First-principles data

trigonal SnZr2SrBa2O9 (P3m1), (0001) in-plane biaxial strain of +2%, no out-of-plane cell relaxation by DFT-PBE (remark: doubtful) => strain energy 11.64 meV atom⁻¹
alpha-AlNaO2 (R-3m) by DFT (LDA) => ε(0) 7.8
orthorhombic RuB4 (Pnnm) by DFT-PBE => formation energy 0.00 eV per atom
monoclinic Al5Co3 (Pm) by PET-OMat-S (machine-learned potential) => Hill-averaged shear modulus G_H 46.30 GPa, polycrystalline Young's modulus (Hill) 124.6 GPa
monoclinic BiTaAl2O8 (P2) by r2SCAN+rVV10 => conduction-band effective mass 0.64 m_0
Pb2ZrSnO6 (P4/mmm) by DFT-PBE => lowest ω_opt(Γ) (< 0 if imaginary) -126.0 cm^-1
orthorhombic Ga4NiFeLa2 (Amm2) by PET-OMat-S (machine-learned potential) => B_0 74 GPa
cubic VYO3 (Pm-3m) by PET-OMat-S (machine-learned potential) (remark: without LO-TO splitting) => highest phonon wavenumber at q = 0 (without LO–TO splitting) 733 cm^-1